NbC [Fm-3m], B trapped at a vacancy of C, B next to 6 Nb by r2SCAN+rVV10 on rescaled r2SCAN geometries (remark: not checked against measurements) -> binding energy of interstitial B to the vacancy (positive if they attract, without zero-point energy) 3.36 eV, binding energy of interstitial B to the vacancy (positive if they attract, with zero-point energy from r2SCAN) 3.37 eV